Simulation summary

Task: estimate the r2SCAN+rVV10 result for the reaction 1/2 F2(g) → F(surface) on F-covered Al(111) at a coverage of 29.0 F atoms/nm², starting from the clean surface (0.83 nm^2 surface supercell) (remark: this method missed its lab check; a rebuilt layer, which a real surface needn't reach).
Answer: integral reaction energy at this coverage, averaged from zero coverage -4.96 eV and mean differential reaction energy over the coverage step from 21.8 per nm² to this coverage -5.35 eV

Task: estimate the rev-vdW-DF2//r2SCAN+rVV10 result for the reaction O(surface) + 2 HF(g) → 2 F(surface) + H2O(g) on initially clean amorphous HfO2 with 5.0 O atoms per nm² each replaced by 2 F (1.20 nm^2 surface supercell) (remark: not checked against measurements; a rebuilt layer, which a real surface needn't reach; one patch of a glass that a learned potential made).
Answer: integral reaction energy at this coverage, averaged from zero coverage -1.92 eV and mean differential reaction energy over the coverage step from 2.5 per nm² to this coverage -1.61 eV